Calculated properties

Task: estimate the rev-vdW-DF2 result for the surface reaction ScCl$_3$(ads) → ScCl$_2$(ads) + Cl(ads) on Al/Sc-terminated Al$_3$Sc(111) initially covered with CH$_3$CH(CH$_2$)CH$_3$ at 3.4 per nm² (in-plane cell area 1.16 nm²) (remark: the saddle has no imaginary mode on a rigid slab; the layer rearranges into a higher form than its reference, and a lower one may exist).
Answer: Sc-Cl distance in the transition state (breaking bond) 4.45 Å, net Bader charge on the adsorbate in the transition state -0.50 e and zero-point correction to the forward barrier -0.01 eV